| formula | symmetry | functional | calculated excess of the least direct gap over the band gap by G0W0, before the exciton [eV] |
|---|---|---|---|
| Na3Mg2PCl4 | R-3m | G0W0 from r2SCAN | 0.29 |
| magnesium aluminum titanium oxide (MgAl2TiO6) | R3 | G0W0 from r2SCAN | 0.05 |
| strontium magnesium phosphide (Sr2MgP2) | Cmc2_1 | G0W0 from r2SCAN | 0.17 |
| magnesium metagermanate ilmenite | - | G0W0 from r2SCAN | 0.13 |
| lithium lanthanum niobium oxide (LiLa2NbO6) | R-3 | G0W0 from r2SCAN | 0.09 |
| LiSr4B3N6 | Im-3m | G0W0 from r2SCAN | 0.91 |
| CaBiO2I | I4mm | G0W0 from r2SCAN | 0.32 |
| CsLi2BS3 | Pnma | G0W0 from r2SCAN | 0.09 |
| MgAl2ZrN4 | I-4 | G0W0 from r2SCAN | 0.09 |
| LuInN2 | R-3m | G0W0 from r2SCAN | 0.30 |
| Cs2NaTaTe4 | C2 | G0W0 from r2SCAN | 0.07 |
| rock-salt CaO | Fm-3m | G0W0 from r2SCAN | 0.45 |
| InSnBr3 | Cmcm | G0W0 from r2SCAN | 0.26 |
| Ba3CaP2Cl2 | Cm | G0W0 from r2SCAN | 0.06 |